Simulation summary

Compound & Symmetry & System & Theory & Remark & Result \\
\hline
amorphous phase of InGaZnO$_4$ (270 K/ps quench) & - & O atom (neighbours Ga at 1.82 Å (which has 4 O), In at 2.10 Å (5 O), In at 2.25 Å (6 O); 2.72 Å from the defect) at interstitial H (charge -1; as H on metal; nearest metals In at 1.8 Å, In at 1.9 Å, In at 2.6 Å, Zn at 3.2 Å and In at 3.6 Å) & HSE06 ΔSCF on r2SCAN geometries & not checked against measurements; a learned potential made the glass; usually not the lowest form at this charge; without the cell's charged background, about 0.2 eV higher per unit of positive charge & O 1s core-level binding energy shift relative to the O average in the defect-free film -0.03 eV \\
monoclinic HfO2(010) between TiN(001) electrodes with 7.5 more O per nm² & - & O atom (bonded to 3 Hf at 2.07 to 2.23 Å and 1 La at 2.30 Å; bonded to the added La; 4.8 Å into the monoclinic HfO2(010) from the electrode's outer plane) at La on Hf's site (3.0 Å into the monoclinic HfO2(010) from the electrode's outer plane) in a stack & r2SCAN ΔSCF & atoms' shifts narrowly missed their lab check; one small model of the interface; includes a wider rearrangement of the stack; the shift's zero is unsure by a few tenths of an eV & BE(O 1s) − mean BE(O 1s in defect-free monoclinic HfO$_2$(010), 3–5.5 Å from the metal) -0.41 eV \\
bare NiSi(010), in the setting Pnma, whose b is the shortest axis & - & O atom (bonded to H and C, and to Ni of the surface) of intact adsorbed acetic acid, coverage 0.89 per nm² & r2SCAN ΔSCF on r2SCAN+rVV10 geometries & not checked against measurements; the thin slab distorts; the surface is metastable, as it has a lower form; at best metastable, as a reacted form is lower & binding-energy shift ΔE$_b$ of the O 1s photoemission peak after adding the work function of the surface without adsorbates, taking O attached to H and C in gas-phase AcOH as zero -2.74 eV; initial-state part of the O 1s shift (relative to O bonded to H and C in gaseous AcOH, after adding the adsorbate-free surface's work function) 0.44 eV; final-state (screening) part of the O 1s shift (relative to O bonded to H and C in gaseous AcOH, after adding the adsorbate-free surface's work function) -3.18 eV \\
bare CoSi2(111), ending in a Si-Co-Si trilayer & - & O atom (in C2CoNO3; bonded to C; one of 2 alike) of reacted Co(CO)3(NO) (split into C2CoNO3 (on Co and Si) and CO (on Co)), coverage 0.91 per nm² & RPBE ΔSCF on r2SCAN+rVV10 geometries & not checked against measurements; other products may be lower & O 1s binding energy shift relative to O bonded to C in gas-phase Co(CO)$_3$(NO) (work function of the adsorbate-free surface added) -2.18 eV \\
silanol-terminated SiO$_2$ (α-cristobalite, (101) face) with 4.9 single ≡Si–OH sites per nm² & - & O atom (in C6H17HfN2O2; bonded to H, O and Hf; donating an H bond to O) of the adsorbed product of the step O-Hf(NEtMe)3* + H2O2 → O-Hf(NEtMe)2(OOH)* + HNEtMe (earlier: Hf(NEtMe)4 binds at O-H and loses NEtMe as HNEtMe), adsorbate coverage of 0.61 per nm² & PBEsol ΔSCF on r2SCAN+rVV10 geometries & not checked against measurements; the product may have lower forms; less sure, as electrons probably drifted into a level that the hole pulls down & ΔBE(O 1s) vs. O bonded to H and O in H$_2$O$_2$(g) -2.06 eV \\
monoclinic HfO2 & P21/c & Sn on Hf's site next to interstitial H, charge +1, atom: O with 1 H at 0.98 Å, 1 Sn at 2.17 Å and 2 Hf at 2.20 to 2.27 Å, 1.0 Å from the defect & HSE06 ΔSCF on r2SCAN geometries & such values missed their lab check & O 1s core-level shift relative to the same site in the perfect crystal 2.66 eV; ΔE$_B$(O 1s) relative to the perfect-crystal O site average 2.41 eV \\
non-crystalline In–Ga–Zn oxide with [In]:[Ga]:[Zn] = 1:1:2 & - & O atom (of a hydroxyl; neighbours Zn at 1.95 Å (which has 4 O), Zn at 2.13 Å (4 O), In at 2.22 Å (6 O); H at 0.996 Å; 1.0 Å from the defect) at interstitial H (charge -1; as a hydroxyl; nearest metals Zn at 2.3 Å, Zn at 2.4 Å, In at 2.5 Å, Ga at 2.6 Å and Ga at 2.8 Å) & HSE06 ΔSCF on r2SCAN geometries & a learned potential made the glass; it may ionize in a larger cell; metals trap two of the electrons, and in HSE06 such forms are almost never as stable as charge +1; without the cell's charged background, about 0.2 eV higher per unit of positive charge & O 1s core-level binding energy shift relative to the O average in the defect-free film 0.68 eV \\
SiO2 on Si(001) under 1.5% biaxial tension & - & O atom (bonded to 2 Si at 1.60 to 1.62 Å with an angle of 149°; 4.3 Å from the defect's centre; 4.2 Å into the amorphous SiO2 from the interface) at interstitial H (charge -1; 5.3 Å into the amorphous SiO2 from the interface) in a stack & r2SCAN ΔSCF on HSE06 geometries & atoms' shifts narrowly missed their lab check; one small model of the interface & O 1s BE shift (reference: mean peak position inside the amorphous SiO$_2$, defect absent) -0.78 eV \\
non-crystalline In–Ga–Zn oxide with [In]:[Ga]:[Zn] = 2:1:1 & - & O atom (neighbours In at 2.01 Å (which has 4 O), In at 2.09 Å (5 O), In at 2.12 Å (5 O)), defect-free, melt-quenched sample 1 & LAK ΔSCF on r2SCAN geometries & not checked against measurements; a learned potential made the glass & O 1s core-level binding energy shift relative to the O average in the defect-free film -0.08 eV \\
amorphous oxide of Ga and Zn in the atomic ratio 1:5 & - & O atom (neighbours Ga at 1.80 Å (which has 4 O), Ga at 1.82 Å (4 O), Zn at 1.96 Å (4 O)), defect-free, melt-quenched sample 1 & LAK ΔSCF on r2SCAN geometries & not checked against measurements; a learned potential made the glass & O 1s core-level binding energy shift relative to the O average in the defect-free film 0.51 eV \\
SiO2 on Si0.75Ge0.25(001) strained to Si & - & O atom (bonded to 2 Si at 1.61 Å with an angle of 157°; 3.5 Å from the defect's centre; 2.2 Å into the amorphous SiO2 from the interface) at a Si dangling bond (backed by three Si) with As in place of the Si (charge 0; 0.6 Å into the Si0.75Ge0.25 from the interface) in a stack & r2SCAN ΔSCF on HSE06 geometries & atoms' shifts narrowly missed their lab check; one small model of the interface; the alloy is an ordered stand-in & O 1s BE shift (reference: mean peak position inside the amorphous SiO$_2$, defect absent) -0.14 eV \\
amorphous Al$_2$O$_3$/amorphous InGaZnO$_4$ heterostructure & - & O atom (bonded to 1 H at 0.98 Å, 1 Ga at 1.88 Å and 1 Zn at 2.02 Å; bonded to the added H; 2.2 Å into the amorphous InGaZnO4 from the interface) at Si on Ga's site with added H (charge +2; 2.2 Å into the amorphous InGaZnO4 from the interface) in a stack & r2SCAN ΔSCF on HSE06 geometries & atoms' shifts narrowly missed their lab check; one small model of the interface; includes a wider rearrangement of the stack & O 1s BE shift (reference: mean peak position inside the amorphous InGaZnO$_4$, defect absent) 1.78 eV \\
HfO$_2$/SiO$_2$ gate stack on Si(001) & - & O atom (bonded to 3 Hf at 1.97 to 2.27 Å; 3.6 Å into the amorphous HfO2 from the SiO2/HfO2 interface nearest the channel's lower face) in a stack & HSE06 ΔSCF & atoms' shifts narrowly missed their lab check; one small model of the interface; includes this model's interface dipole & O 1s binding energy shift with respect to the average peak position within the amorphous SiO$_2$ on the upper surface of the channel -1.31 eV \\
a-Al$_2$O$_3$ functionalized with OH at 7.2 groups/nm² & - & O atom (bonded to C, and to Al of the surface) of intact adsorbed acetone, adsorbate coverage of 0.90 per nm² & HSE06 ΔSCF on r2SCAN+rVV10 geometries & not checked against measurements; one small patch, and a learned potential made the glass; the surface is metastable, as it has a lower form; less sure, as electrons probably drifted into a level that the hole pulls down & core-level O 1s binding-energy shift (relative to O bonded to C in gaseous acetone) 0.90 eV \\
amorphous In-Ga-Zn oxide (In:Ga:Zn = 3:1:1) & - & O atom (of a hydroxyl; neighbours Ga at 2.04 Å (which has 5 O), In at 2.28 Å (5 O), In at 2.34 Å (6 O); H at 0.979 Å; 0.98 Å from the defect) at interstitial H (charge +1; as a hydroxyl; nearest metals Ga at 2.5 Å, Zn at 2.6 Å, In at 2.7 Å, In at 2.9 Å and In at 3.1 Å) & HSE06 ΔSCF on r2SCAN geometries & a learned potential made the glass; without the cell's charged background, about 0.2 eV higher per unit of positive charge & O 1s core-level binding energy shift relative to the O average in the defect-free film 2.05 eV \\
monoclinic ZrO$_2$ & - & (O$_{i}$ + H$_{i}$) complex, charge +1, on the O site with 3 Zr at 2.05 to 2.16 Å, atom: O with 1 O at 1.49 Å and 3 Zr at 2.21 to 2.23 Å, bonded to the defect's own O & r2SCAN ΔSCF & such values missed their lab check & O 1s core-level shift relative to the same site in the perfect crystal 2.86 eV; ΔE$_B$(O 1s) relative to the perfect-crystal O site average 2.63 eV; initial-state component of the oxygen 1s XPS chemical shift, referenced to the same crystallographic site in the defect-free host 2.69 eV; final-state relaxation contribution to the O 1s BE shift from the perfect-lattice value at the same site 0.17 eV \\
amorphous oxide of In and Zn in the atomic ratio 1:1 & - & O atom (neighbours Zn at 1.94 Å (which has 4 O), In at 2.08 Å (6 O), In at 2.17 Å (6 O), In at 2.18 Å (5 O); 2.93 Å from the defect) at an O vacancy holding two H (charge 0; as two H on metals; the missing O was bonded to 4 In; nearest metals In at 2.1 Å, In at 2.1 Å, In at 2.3 Å, In at 2.5 Å and In at 3.5 Å) & HSE06 ΔSCF on r2SCAN geometries & not checked against measurements; a learned potential made the glass; includes a lasting rearrangement of the glass & O 1s core-level binding energy shift relative to the O average in the defect-free film 0.44 eV \\
bare Cu(111) surface & - & O atom (in CO; bonded to C) of reacted tricarbonyl(1,3-cyclohexadiene)ruthenium (split into C8H8O2Ru (on Cu) and CO (on Cu)), adsorbate coverage of 1.14 per nm² & RPBE ΔSCF on r2SCAN+rVV10 geometries & not checked against measurements; other products may be lower & core-level O 1s binding-energy shift (relative to O bonded to C in gaseous Ru(chd)(CO)3, after adding the adsorbate-free surface's work function) -3.01 eV \\
amorphous In-Ga-Zn oxide (In:Ga:Zn = 2:2:1) & - & O atom (of a hydroxyl; neighbours Ga at 1.89 Å (which has 4 O), In at 2.17 Å (6 O); H at 0.994 Å; 0.99 Å from the defect) at interstitial H (charge +1; as a hydroxyl; nearest metals Ga at 2.4 Å, In at 2.5 Å, Ga at 2.7 Å, Ga at 2.8 Å and In at 3.2 Å) & r2SCAN ΔSCF & a learned potential made the glass; without the cell's charged background, about 0.2 eV higher per unit of positive charge & O 1s core-level binding energy shift relative to the O average in the defect-free film 1.01 eV \\
non-crystalline In–Ga–Zn oxide with [In]:[Ga]:[Zn] = 2:1:3 & - & O atom (neighbours Zn at 1.92 Å (which has 4 O), Ga at 1.97 Å (5 O), In at 2.06 Å (5 O); 2.42 Å from the defect) at an O vacancy holding one H (charge -1; as H on metal; the missing O was bonded to 2 In and 2 Zn; nearest metals Zn at 1.9 Å, In at 1.9 Å, Zn at 2.3 Å, In at 2.6 Å and Zn at 3.7 Å) & HSE06 ΔSCF on r2SCAN geometries & not checked against measurements; a learned potential made the glass; it may ionize in a larger cell; metals trap two of the electrons, and in HSE06 such forms are almost never as stable as charge +1; without the cell's charged background, about 0.2 eV higher per unit of positive charge & O 1s core-level binding energy shift relative to the O average in the defect-free film -0.85 eV \\
amorphous-phase In$_2$O$_3$ & - & O atom (of those within 4 Å) whose 1s level changes most at interstitial H (charge -1) & LAK ΔSCF on r2SCAN geometries & not checked against measurements; a learned potential made the glass; without the cell's charged background, about 0.2 eV higher per unit of positive charge; some sites include a lasting rearrangement of the glass; most sites probably have a lower form & average O 1s binding energy shift of 16 sites with respect to the O average in the defect-free film -0.33 eV; shift in O 1s core-electron binding energy (ΔCEBE) from the O average of the film without defects, minimum of 16 sites -0.88 eV; XPS binding-energy shift of O 1s from the oxygen average in the defect-free film (highest value among 16 sites) 0.08 eV; average O 1s binding energy shift of the 6 O atoms coordinated by 3 In, with respect to the O average in the defect-free film -0.52 eV; average O 1s binding energy shift of the 10 O atoms coordinated by 4 In, with respect to the O average in the defect-free film -0.22 eV \\
Al$_2$O$_3$/Al$_{0.25}$Ga$_{0.75}$N(0001) stack & - & O atom (bonded to 4 Al at 1.78 to 2.15 Å; 2.4 Å from the defect's centre; 4.9 Å into the amorphous Al2O3 from the interface at the Ga face (0001) of Al0.25Ga0.75N) at an O vacancy (charge 0; 3.9 Å into the amorphous Al2O3 from the interface at the N face (000-1) of Al0.25Ga0.75N) in a stack & PBEsol ΔSCF on HSE06 geometries & atoms' shifts narrowly missed their lab check; one small model of the interface; the glass has partly ordered & O 1s BE shift vs. the same atom without the defect -0.18 eV; O 1s initial-state shift referenced to the same atom without the defect 0.19 eV; final-state relaxation contribution to the O 1s BE shift vs. the same atom with no defect -0.37 eV \\
amorphous Al2O3 on monolayer MoS2 & - & O atom (bonded to 3 Al at 1.79 to 1.83 Å; 3.0 Å from the defect's centre; 2.3 Å into the amorphous Al2O3 from the interface) at an O dangling bond (backed by one Al) (charge +1; 0.2 Å into the amorphous Al2O3 from the interface) in a stack & r2SCAN ΔSCF on HSE06+D3(BJ) geometries & atoms' shifts narrowly missed their lab check; one small model of the interface; atoms move off their sites & O 1s BE shift vs. the same atom without the defect -0.14 eV \\
bare RuAl(110) & - & O atom (bonded to H and C, and to Ru of the surface) of intact adsorbed CF3COOH, coverage 1.00 per nm² & r2SCAN ΔSCF on r2SCAN+rVV10 geometries & not checked against measurements & binding-energy shift ΔE$_b$ of the O 1s photoemission peak after adding the work function of the surface without adsorbates, taking O attached to H and C in gas-phase CF$_3$COOH as zero -3.22 eV; initial-state part of the O 1s shift (relative to O bonded to H and C in gaseous CF3COOH, after adding the adsorbate-free surface's work function) -0.03 eV; final-state (screening) part of the O 1s shift (relative to O bonded to H and C in gaseous CF3COOH, after adding the adsorbate-free surface's work function) -3.19 eV \\
amorphous In-Ga oxide (In:Ga = 1:2) & - & O atom (neighbours Ga at 1.83 Å (which has 4 O), Ga at 1.98 Å (4 O), In at 2.08 Å (6 O); 3.77 Å from the defect) at interstitial H (charge -1; as H on metal; nearest metals Ga at 1.8 Å, In at 1.9 Å, In at 2.7 Å, Ga at 2.9 Å and Ga at 3.4 Å) & HSE06 ΔSCF on r2SCAN geometries & not checked against measurements; a learned potential made the glass; usually not the lowest form at this charge; without the cell's charged background, about 0.2 eV higher per unit of positive charge & O 1s core-level binding energy shift relative to the O average in the defect-free film -0.29 eV \\